With HSE03, we obtain for the point defect Sn_{Sb} in gallium(III) antimonide (sublattice concentration 1/16) (remark: doubtful) a total spin magnetic moment of the cell of 1.001 μ_B. Calculations on a thin film exposing the (11-20) face of Ga2NAs (approximately 7 Å thick, indexed in the ordered unit cell, with P on the outermost As sites) with HSE06 yield a theoretical minimum direct band gap of 1.349 eV. Calculations on a sheet of Hf4Zr2Se7S5 with PBE yield an EA of 5.1 eV. With LDA, we obtain for the (0001) surface plane of alpha-quartz germanium oxide (d_slab = 9.5 Å) (remark: doubtful: it includes the strain energy of another functional's geometry) a surface energy of 0.7 J m-2. With PBE, we obtain for ordered Ge0.25Si1.75C (P3m1) a density of electronic states g(E) within roughly 0.4 eV on either side of the Fermi level of 0.192 states/eV per atom. With HSEsol, we obtain for the neutral point defect V_{O} in lanthanum oxyselenide (P-3m1) (simulation box of 30 atoms) a theoretical widest band gap in the vicinity of the Fermi level of 2.305 eV and a theoretical energy gap between occupied and unoccupied states of 0.792 eV. With LDA, we obtain for the (11-20) surface plane of CdMnTe2 (P-3m1) (d_slab = 8.1 Å) a surface energy of 0.4 J m-2. Calculations on the neutral point defect V_{O} (6-fold site) in hexagonal lanthanum(III) oxide (P-3m1) ((0001) biaxial strain ε = +1.5%, 30-atom cell, La-rich limit) with PBE (remark: doubtful: it includes the strain energy of another functional's geometry) yield a ΔEf of 0.5 eV. With HSE06, we obtain for the (100) surface plane of In3PAsSb (Imm2) (d_slab = 8.7 Å) an ionization energy of 5.1 eV. With r²SCAN, we obtain for the point defect Zn_{Al} in ordered Ga0.5Al0.5B2N3 (Cm) (sublattice concentration 1/6) an a of 10.25 Å, a cell length b of 2.731 Å, a c-axis lattice parameter of 6.719 Å, an average distance from the impurity site to the 4 nearest atoms of 1.876 Å and an atomic volume change ΔΩ/Ω0 of 0.200 %. With PBEsol, we obtain for the point defect Ga_{Sn} in Heusler TiFe2Sn (Fm-3m) (sublattice concentration 1/8) a density of electronic states g(E) within roughly 0.4 eV on either side of the Fermi level of 0.416 states/eV per atom. Calculations on a neutral P vacancy in wurtzite GaP (P63mc) (36-atom cell) with PBE (remark: doubtful) yield a total spin magnetic moment of the cell of 0.331 μ_B and a largest local magnetic moment (spin contribution) of 0.033 μ_B. With optB88-vdW, we obtain for the point defect As_{Te} in α-germanium monotelluride (R3m) (doped at 1 in 16, biaxially strained by +1% in the (0001) plane) (remark: doubtful: it includes the strain energy of another functional's geometry) a ΔE_sub of 0.8 eV. Calculations on Pd2Ni5 (C2/m) with MEAM (force field) (remark: without LO-TO splitting) yield a highest-frequency Γ mode without LO–TO splitting of 272 cm-1. With rigid-ion Morse (force field), we obtain for ordered Ge0.5Si0.5O2 (C2/m) (remark: doubtful: it relaxed to a cell whose proportions differ from the given one's by over 8%) a mean atomic volume of 10 A^3/atom. With PET-MAD-S 1.6 (machine-learned potential), we obtain for the (110) surface plane of Zr2CN (P4/mmm) (d_slab = 11.5 Å) a surface energy of 1.6 J m-2. With PBE, we obtain for Cs2AgInBr6 (I4/mmm) an a of 7.947 Å and a c-axis lattice parameter of 11.16 Å. Calculations on a neutral Ti vacancy in ZrTiC2 (R-3m) (28-atom cell) with PBE yield a mean radial shift ⟨Δr⟩ of the defect's first neighbours (negative if inward) of 0.115 Å and a maximum host-atom displacement of 0.122 Å. With LAK, we obtain for the (001) surface plane of perovskite magnesium metagermanate (Pnma) (d_slab = 9.9 Å) an EA of 4.5 eV. With r²SCAN, we obtain for palladium(IV) fluoride (I4_1md) (remark: doubtful: it includes the strain energy of another functional's geometry) an E_form of -1.4 eV/atom. With revPBE+D3(BJ), we obtain for the (10-10) surface plane of ordered Mg0.5Zn0.5Se (R-3m) (d_slab = 5.5 Å) (remark: doubtful: it includes the strain energy of another functional's geometry) a surface energy of 0.8 J m-2. Calculations on C54 titanium disilicide (with -3% equibiaxial strain applied parallel to (010)) with r²SCAN yield a density of electronic states g(E) within roughly 0.4 eV on either side of the Fermi level of 0.315 states/eV per atom. With r²SCAN, we obtain for the neutral point defect F_{i} in rutile zinc difluoride (P4_2/mnm) (simulation box of 24 atoms) a total spin magnetic moment of the cell of 1 μ_B and a largest local magnetic moment (spin contribution) of 0.460 μ_B. Calculations on Zr substituting for Y in gamma-Y2Si2O7 (P21/c) (12.5% Zr) with PBEsol yield a total spin magnetic moment of the cell of 0.999 μ_B and a largest local magnetic moment (spin contribution) of 0.622 μ_B. With LDA, we obtain for an atomically thin sheet of BiSbTe3 (P2/m) (number of layers: 2) a theoretical minimum direct band gap of 0.505 eV. With PBEsol, we obtain for the (001) surface plane of CoNiSi4 (C2/m) (d_slab = 6.4 Å) a mean distance to the closest neighbouring atom of 2.282 Å, a distance between the top and bottom atomic planes of the slab of 5.370 Å and a shortest nearest-neighbor distance of 2.247 Å. Calculations on the (100) surface plane of ordered W0.5Mo0.5Si2 (C2/m) (d_slab = 3.9 Å) with PBEsol yield a density of electronic states g(E) within roughly 0.2 eV on either side of the Fermi level of 1.179 states/eV per atom. With PBE+D3(BJ), we obtain for Li2Mo6P3Cl3 (Pm) an E_form of -0.4 eV/atom. With LDA, we obtain for a sheet of 1T-HfS2 (P-3m1) (3 layers) a theoretical electronic band gap of 0.9 eV. Experiment gives bulk HfS2 (P-3m1) a band gap of 1.9 eV. With PBE+rVV10L, we obtain for an atomically thin sheet of ordered W0.75Mo0.25S0.25Te1.75 (Pm) (1L nanosheet) (remark: doubtful) an E_vac − EF of 4.4 eV. Calculations on cubic BaF2 (Fm-3m) with HSE06@PBE yield a theoretical electronic band gap of 8.7 eV. As measured, it has a band gap of 10.6 eV. With LDA, we obtain for the (100) surface of In5As3Sb2 (I-4m2) (8.9 Å film) an ionization energy of 4.7 eV.